Calculated properties

DFT (PBE) run on CoNiGeSi in P21, uniaxial strain ∥ [010]: +1.2% finished: maximum first-shell Co–neighbour separation r_max = 2.883 Å, strain averaged over the two transverse directions = -0.387 %